m-HfO2, titanium-for-hafnium substitution next to the hydrogen interstitial, charge 0, spin 1/2, about C1 symmetry, nucleus: O with 1 H at 0.99 Å, 1 Ti at 2.15 Å and 2 Hf at 2.18 to 2.25 Å, 2.15 Å from the atom with the most spin | r2SCAN on HSE06 geometries | nuclear quadrupole coupling constant of ¹⁷O: -6.05 MHz | ∫(ρ↑ − ρ↓) dV over the atom's Voronoi cell: 0.007 electrons